Calculated properties

Within LDA (VWN), Au3Cu [Pm-3m] (-3% uniaxial strain along [111]) (remark: doubtful) is found to have a density of states N(E) averaged over approximately EF ± 0.2 eV of 0.298 states/eV per atom and an average Fermi velocity of 8.751 10⁵ m/s. B5P3NSb [R3m] was studied in GFN1-xTB (tight binding), where its density of states N(E) averaged over approximately EF ± 0.2 eV equals 0.068 states/eV per atom. Y4AgZn [P4/mmm] was studied in SCAN+rVV10, where its density of states N(E) averaged over approximately EF ± 0.2 eV equals 1.351 states/eV per atom. Within GGA-PBEsol, Pt2AuAl [P4/mmm] is found to have a density of states N(E) averaged over approximately EF ± 0.2 eV of 0.135 states/eV per atom, a Hill shear modulus of 89.32 GPa, a modulus of elasticity (Hill average) of 236.6 GPa, a c11 of 317.5 GPa, a c12 of 164.3 GPa and a c13 of 184.5 GPa.